Computed values

Zn<sub>3</sub>CdTe<sub>2</sub>S<sub>2</sub> (space group Amm2, orthorhombic) / HSE06 (remark: doubtful: it includes the strain energy of another functional's geometry) / ΔH<sub>mix</sub> relative to CdZn<sub>3</sub>S<sub>4</sub> (Amm2) and CdZn<sub>3</sub>Te<sub>4</sub> (Amm2) 56.22 meV per atom